Compound	Symmetry	Method	Remark	Result
AgCuNiF6	P-1	r2SCAN+U	-	other spins edge below the valence band top 0.32 eV; other spins edge above the conduction band bottom 1.76 eV
tetragonal K2NiCl4	I4/mmm, no. 139	r2SCAN+U+rVV10	-	mean electron effective mass 2.50 m_e
monoclinic Rb2NpRu3O12	P2, no. 3	r2SCAN meta-GGA	-	states at Fermi level with spin-orbit coupling 0.33 per eV per atom
tetragonal SrIrGeSi2	I4mm, no. 107	r2SCAN meta-GGA	-	absorption of a small sphere in water (400 to 700 nm) 18 μm²/μm³; absorption of a small sphere in water (700 to 1350 nm) 5.0 μm²/μm³
rhombohedral Mg4IrPd2	R-3m, no. 166	r2SCAN meta-GGA	-	mean Bader basin volume (Mg) 6.4 Å³; mean Bader basin volume (Ir) 29.1 Å³; mean Bader basin volume (Pd) 33.4 Å³
tetragonal ScMgIr	I4mm, no. 107	r2SCAN meta-GGA	-	calculated band gap 0.00 eV
hexagonal Mg2RhGe	P63/mmc, no. 194	r2SCAN meta-GGA	-	electrons per atom (filled shells, Rh 4d) 8.7; band centre from the Fermi level (filled shells, Rh 4d) -2.64 eV; electrons per atom (filled shells, Ge 4s) 1.6; band centre from the Fermi level (filled shells, Ge 4s) -9.06 eV; electrons per atom (filled shells, Ge 4p) 3.5; band centre from the Fermi level (filled shells, Ge 4p) -3.26 eV
orthorhombic Sr2Ir3	Cmce, no. 64	r2SCAN meta-GGA	-	interband ε2 (0.5 eV) 50; interband ε2 (0.75 eV) 36; interband ε2 (1 eV) 18; interband ε2 (1.25 eV) 18; interband ε2 (1.5 eV) 23; interband ε2 (2 eV) 18
C11H12N2O2	P21	r2SCAN+rVV10	-	hole mass (along a) 1.6 m_e; hole mass (along b) 16 m_e; hole mass (normal to the ab plane) 18 m_e
tetragonal TiTaMoRu	P4mm, no. 99	r2SCAN meta-GGA	-	plasma frequency 5.37 eV; rms Fermi velocity 4.71 ×10⁵ m/s; resistivity times mean free path 9.27 ×10⁻¹⁶ Ω m²; lowest plasma frequency 4.88 eV; highest plasma frequency 5.60 eV; resistivity times mean free path along best axis 8.56 ×10⁻¹⁶ Ω m²
orthorhombic BaHoCo4O7	Cmc21, no. 36	HSE06 hybrid DFT	4f levels left out	calculated least direct gap 2.16 eV
PaNpO4	R-3m	r2SCAN meta-GGA	-	electron mass (in the ab plane) 2.6 m_e; electron mass (along c) 7.2 m_e
monoclinic Ba6AgI5	C2/m, no. 12	r2SCAN+rVV10	-	mean Bader charge (Ag) -1.97 e; mean Bader charge (Ba) 1.18 e; mean Bader charge (I) -1.02 e
Sc6Fe2Au	Immm	r2SCAN meta-GGA	-	states at Fermi level with spin-orbit coupling 0.76 per eV per atom
Li4PdCd	Cmcm	r2SCAN meta-GGA	-	states at the Fermi level per eV per atom of its element (Pd 4d) 0.15; states at the Fermi level per eV per atom of its element (Cd 4d) 0.008
tetragonal LaAlGe	I41md, no. 109	r2SCAN meta-GGA	-	permittivity at 633 nm (ε1) 0.40; permittivity at 633 nm (ε2) 15
tetragonal Ba2Au3GaSn4	P-4m2, no. 115	r2SCAN meta-GGA	-	reflectance (450 nm) 52 %; reflectance (550 nm) 54 %; reflectance (633 nm) 54 %; reflectance (650 nm) 54 %
monoclinic SrCuOsO5	C2/c, no. 15	r2SCAN meta-GGA	-	nearest neighbours (Os–O) 1.87 Å; nearest neighbours (Cu–O) 1.90 Å; nearest neighbours (Sr–O) 2.50 Å
tetragonal La2Rh3PdGe4	P-4m2, no. 115	r2SCAN meta-GGA	-	field gradient Vzz (La) 3.97 ×10²¹ V/m²; field gradient's asymmetry (La) 0.37; quadrupole coupling size (La) 19.8 MHz; highest NQR line (La) 4.18 MHz; field gradient Vzz (Pd) 5.57 ×10²¹ V/m²; field gradient's asymmetry (Pd) 0.00
monoclinic La2NiAg2	C2/m, no. 12	r2SCAN meta-GGA	-	absorption of a small sphere in water (400 to 700 nm) 21 μm²/μm³; absorption of a small sphere in water (700 to 1350 nm) 5.9 μm²/μm³
orthorhombic Pb3CuO4	Cmcm, no. 63	r2SCAN+rVV10	-	sizes of spin moments (with spin-orbit coupling, Cu) 0.51 μB
triclinic C20H17NO8S2	P1, no. 1	HSE06 hybrid DFT	-	calculated band gap 3.64 eV
orthorhombic Sc5TiRh6	Cmmm, no. 65	r2SCAN meta-GGA	-	resistivity times mean free path along worst axis 16.0 ×10⁻¹⁶ Ω m²
tetragonal TiNb3Ir4	P4/mmm, no. 123	r2SCAN meta-GGA	-	field gradient Vzz (Ti) 0.67 ×10²¹ V/m²; field gradient's asymmetry (Ti) 0.00; quadrupole coupling size (Ti) 4.02 MHz; highest NQR line (Ti) 0.862 MHz
Na2IrH2F8	C2/m	r2SCAN meta-GGA	-	electron density of states mass 18 m_e; effective density of conduction states at 300 K 2e+21 per cm³; distance to the next conduction band of its spin 2.71 eV; distance to the conduction bottom of the other spin 2.30 eV; hole mass 19 m_e; hole density of states mass 10 m_e
monoclinic ScCr3O9	Cc, no. 9	r2SCAN+U	-	hole mass (at 2° from a) 7.5 m_e; hole mass (along b) 16 m_e; hole mass (at 2° from the normal to the ab plane) 49 m_e
monoclinic Li4NiMn3(PO4)4	Pm, no. 6	HSE06 hybrid DFT	-	calculated least direct gap 4.19 eV
tetragonal Y2Cu7Al	P-4m2, no. 115	r2SCAN meta-GGA	-	plasma frequency 5.32 eV; rms Fermi velocity 5.92 ×10⁵ m/s; resistivity times mean free path 10.9 ×10⁻¹⁶ Ω m²; lowest plasma frequency 4.07 eV; highest plasma frequency 5.85 eV; resistivity times mean free path along best axis 8.96 ×10⁻¹⁶ Ω m²
Cs2MoS4	Pnma	r2SCAN+rVV10 shifted to the HSE06 gap	-	calculated onset above band gap 0.09 eV; onset of direct absorption at 10 per μm 2.80 eV; direct absorption at 589 nm 0.00 per μm; efficiency of an ideal solar cell 0.5 μm thick by direct absorption 10.0 %
Y2Ga3	Fdd2	r2SCAN meta-GGA	-	absorption of a small sphere in water (400 to 700 nm) 15 μm²/μm³; absorption of a small sphere in water (700 to 1350 nm) 4.7 μm²/μm³
tetragonal Y2Pd	I4/mmm, no. 139	r2SCAN meta-GGA	-	states at the Fermi level 0.65 per eV per atom
trigonal WMo2Br12	P-31m, no. 162	r2SCAN+U+rVV10 shifted to the HSE06 gap	-	refractive index at 589 nm (across c) 2.38; refractive index at 589 nm (along c) 2.58